Calculated properties

## Sr(OH)2·H2O in Cm, monoclinic
r²SCAN+rVV10 results
mean electron effective mass: 0.48 m_e